Simulation summary

the Σ7 (111) twist grain boundary in fcc Rh | PBEsol + Landauer transport (remark: the same calculation in r2SCAN missed its lab check) | specific resistance: 0.263 fΩ m² | ⟨R⟩, average electron reflection probability: 36.6 % | Landauer–Büttiker conductance per unit area: 1.394 ×10¹⁵ S/m²
the Σ59 (553)[1-10] symmetric tilt grain boundary in fcc Au | PBEsol + Landauer transport (remark: the same calculation in r2SCAN missed its lab check) | specific resistance: 0.305 fΩ m² | ⟨R⟩, average electron reflection probability: 20.8 % | Landauer–Büttiker conductance per unit area: 0.6818 ×10¹⁵ S/m²
the hcp Ru(0001) / Al3-terminated C15 Al2Ca(111) junction, listed from the bottom up, matched at 4:1 surface cells, strained by up to 2.2%, close-packed rows parallel | r²SCAN + Landauer transport (remark: this method missed its lab check on sharp joins of pure metals; an idealized interface) | specific resistance: 1.99 fΩ m² | average probability that an electron coming from the lower Ru is reflected: 80.7 % | R̄ (incident from the upper Al2Ca): 47.3 % | Landauer–Büttiker conductance per unit area: 0.3210 ×10¹⁵ S/m²
asymmetric 70° (1 0 1)/(-5 -1 -2) bicrystal boundary in Ru2Al3 (Os2Al3 prototype) | PBEsol + Landauer transport (remark: the same calculation in r2SCAN missed its lab check on pure metals' clean boundaries; a form of nearly equal energy has another resistance) | specific resistance: 2.81 fΩ m² | mean electron reflection probability for incidence from the (1 0 1) grain: 57.5 % | mean electron reflection probability for incidence from the (-5 -1 -2) grain: 58.5 % | Landauer–Büttiker conductance per unit area: 0.2060 ×10¹⁵ S/m²
asymmetric 44.4° grain boundary (1 -11 5)/(-1 -1 1) (Σ21) in fluorite PtAl2 | PBEsol + SOC + Landauer transport (remark: the same calculation in r2SCAN missed its lab check on pure metals' clean boundaries) | specific resistance: 1.07 fΩ m² | mean electron reflection probability for incidence from the (1 -11 5) grain: 47.7 % | mean electron reflection probability for incidence from the (-1 -1 1) grain: 49.0 % | Landauer–Büttiker conductance per unit area: 0.4535 ×10¹⁵ S/m²
Σ55 (756)[11-2] symmetric tilt grain boundary in bcc Ta | PBEsol + Landauer transport (remark: the same calculation in r2SCAN missed its lab check) | specific resistance: 0.557 fΩ m² | ⟨R⟩, average electron reflection probability: 49.6 % | Landauer–Büttiker conductance per unit area: 0.8904 ×10¹⁵ S/m²
Rh2Si-terminated MnP-type RhSi(101) / 7 atomic planes of N-terminated rock-salt TiN(111) / Rh2Si-terminated MnP-type RhSi(101) junction, bottom/middle/top, surface cell ratio 4:14:4, ε_max = 3.8%, in-plane rotation of close-packed rows between adjacent crystals 8° (lower interface), 8° (upper interface), leads co-oriented | LAK + Landauer transport (remark: the same calculation in r2SCAN missed its lab check on sharp joins of pure metals; an idealized interface; may not be converged; a lower structure may exist) | specific resistance: 11.3 fΩ m² | ⟨R⟩, average electron reflection probability: 69.5 % | Landauer–Büttiker conductance per unit area: 0.06178 ×10¹⁵ S/m²
Σ43 (335)[1-10] symmetric tilt grain boundary in rock-salt HfN | PBEsol + Landauer transport (remark: the same calculation in r2SCAN missed its lab check on pure metals' clean boundaries) | specific resistance: 2.29 fΩ m² | ⟨R⟩, average electron reflection probability: 73.0 % | Landauer–Büttiker conductance per unit area: 0.3183 ×10¹⁵ S/m²